DFT results

Compound & Symmetry & System & Functional & Remark & Result & measured \\
\hline
OsSbSe & P21/c & +1.6% biaxial strain in the (001) plane & PW91 & doubtful & harmonic mean of the directional hole effective masses 1.130 m_e & - \\
ordered Mg₀.₅Cd₀.₅GeP₂ & I4̄, tetragonal & (001) biaxial strain, ε = -1.2% & revTPSS & doubtful: the result may have an error that comes from the set-up or the analysis & harmonic mean of the directional hole effective masses 0.314 m_e & - \\
ZnTe & R3m & - & LDA & - & harmonic mean of the directional hole effective masses 0.196 m_e & ZnTe (zinc blende, F-43m): hole mass 0.6 m_e (single value) \\
Sn₇ZnO₈ & Cm, monoclinic & -1% uniaxial strain parallel to [100] & LDA & - & harmonic mean of the directional hole effective masses 2.336 m_e & - \\
Tl₂CdSnTe₄ & I4̄2m, tetragonal & +1.5% strain along [110], no Poisson relaxation & MS2 & - & harmonic mean of the directional hole effective masses 0.469 m_e & - \\
In₃GaAl₂N₆ & Cm, monoclinic & (001) biaxial strain, ε = +1.2% & GGA-PBEsol & - & harmonic mean of the directional hole effective masses 0.361 m_e; strain energy per atom 2.981 meV/atom; average of the two in-plane principal stresses (tension taken as positive) 3.132 GPa & - \\
ordered CdTe₀.₅Se₀.₅ & Cm, monoclinic & +3% uniaxial strain parallel to [010] & r²SCAN+D3(BJ) & - & harmonic mean of the directional hole effective masses 0.243 m_e & - \\
K₂NbBiO₆ & Fm3̄m, cubic & - & PW91 & doubtful & harmonic mean of the directional hole effective masses 1.456 m_e & - \\
GeBi₂Te₄ & - & two-dimensional structure & PW91 & - & harmonic mean of the directional hole effective masses 0.587 m_e & - \\
ordered CsPbCl₁.₅Br₁.₅ & Pmmm, orthorhombic & - & LDA & - & harmonic mean of the directional hole effective masses 0.149 m_e & - \\
NaLiCrO4 & Cmcm & +6.75% shear strain between [001] and [100] & GGA-PBEsol & - & harmonic mean of the directional hole effective masses 2.930 m_e; strain energy per atom 4.953 meV/atom; shearing stress 1.878 GPa & - \\
ordered Ge₀.₅Si₀.₅O₂ & P2, monoclinic & -1% uniaxial strain parallel to [001] & r²SCAN & doubtful & harmonic mean of the directional hole effective masses 4.513 m_e & - \\
Cu2PbGeS4 & I-4 & +1.2% biaxial strain in the (001) plane & r²SCAN & - & harmonic mean of the directional hole effective masses 0.833 m_e; strain energy per atom 1.019 meV/atom; average of the two in-plane principal stresses (tension taken as positive) 0.617 GPa & - \\
h-boron nitride & P6₃/mmc, hexagonal & - & GLLB-SC & doubtful & harmonic mean of the directional hole effective masses 1.276 m_e & - \\
molybdenum sulfide selenide & C2/m, monoclinic & +2% (100) biaxial strain, out-of-plane dimension fixed & LDA & - & harmonic mean of the directional hole effective masses 0.722 m_e; strain energy per atom 11.98 meV/atom; average of the two in-plane principal stresses (tension taken as positive) 5.022 GPa & - \\
Sr₂AlBiO₆ & Fm3̄m, cubic & at 9 gigapascals & rev-vdW-DF2 & doubtful & harmonic mean of the directional hole effective masses 0.948 m_e & - \\